Calculated properties

hydroxyl-covered monoclinic HfO₂(001) with a bridging OH density of 7.6 × 10¹⁴ cm⁻², surface Hf atom (bonded to 6 O; 1.5 Å below the adsorbate-free surface's top heavy atom) beside the adsorbed product of the step O-H* + (O)2Hf(NEtMe)2* → (O)3Hf(NEtMe)* + HNEtMe (earlier: Hf(NEtMe)4 binds at O-H and loses NEtMe as HNEtMe, then the grafted group loses NEtMe as HNEtMe to another O-H), surface coverage 0.95 nm⁻² by r2SCAN on r2SCAN+rVV10 geometries (remark: the product may have lower forms) → Bader charge of Hf (ground state) 2.59 e, Bader charge of Hf (with the core hole, counting its charge) 2.74 e